Computed values

wurtzite gallium(III) nitride in P6₃mc, hexagonal, scandium at the gallium position complexed with iron at the gallium position (Sc_Ga–Fe_Ga), charge +1, spin 2, about C1 symmetry, nucleus: Sc with 4 N at 2.04 to 2.13 Å, part of the defect, 3.2 Å from the atom with the most spin | r²SCAN on HSE06 geometries (remark: transition-metal guests' couplings missed their lab check) | isotropic ⁴⁵Sc hyperfine coupling a 4.28 MHz | axial ⁴⁵Sc hyperfine coupling b (A∥ = a + 2b) 0.62 MHz
4H-SiC in P63mc, Sc on Si's site next to interstitial O, 4H polytype, charge 0, spin 1/2, on the quasi-cubic site of Si, about Cs symmetry, nucleus: Sc with 1 O at 2.03 Å and 5 C at 2.08 to 2.77 Å, part of the defect, 2.42 Å from the atom with the most spin | DD-PBE0 on HSE06 geometries (remark: transition-metal guests' couplings missed their lab check) | isotropic ⁴⁵Sc hyperfine coupling a -23.1 MHz | axial ⁴⁵Sc hyperfine coupling b (A∥ = a + 2b) 5.30 MHz
wurtzite aluminum nitride in P6₃mc, hexagonal, native nitrogen interstitial complexed with scandium at the aluminum position (Nᵢ–Sc_Al), charge 0, spin 1/2, about Cs symmetry, nucleus: Sc with 6 N at 2.03 to 2.78 Å, part of the defect, 2.08 Å from the atom with the most spin | HSE06 hybrid DFT (remark: transition-metal guests' couplings missed their lab check) | isotropic ⁴⁵Sc hyperfine coupling a -12.9 MHz | axial ⁴⁵Sc hyperfine coupling b (A∥ = a + 2b) 0.92 MHz
MgO in Fm-3m, B on Mg's site next to Sc on Mg's site, charge +1, spin 1/2, about Cs symmetry, nucleus: Sc with 6 O at 2.04 to 2.19 Å, part of the defect, 3.45 Å from the atom with the most spin | DD-PBE0 on HSE06 geometries (remark: transition-metal guests' couplings missed their lab check) | isotropic ⁴⁵Sc hyperfine coupling a -2.11 MHz | axial ⁴⁵Sc hyperfine coupling b (A∥ = a + 2b) 0.44 MHz